Simulation summary

| Formula | Method | Specific interfacial energy [J m⁻²] |
|---|---|---|
| ErPt₂ in contact with aluminum antimonide (110) | r2SCAN | 0.21 |
| TiCo₂Ga in contact with β-Ga₂O₃(001) | r2SCAN | 0.63 |
| tantalum disilicide in contact with silicon(100), with La segregation | r2SCAN | 1.29 |
| LaPb₃ in contact with silicon(100) | r2SCAN | 0.68 |